When a Si dangling bond (backed by two C and one N) with Sb in place of the Si near the interface of nitrided SiO2 on 4H-SiC(11-20) (0.7 Å into the 4H-SiC from interface 1) is calculated with r²SCAN (remark: one site in one model; shallow levels aren't counted), the stable charge state q for all Fermi levels in the 4H-SiC gap is 0.00 e.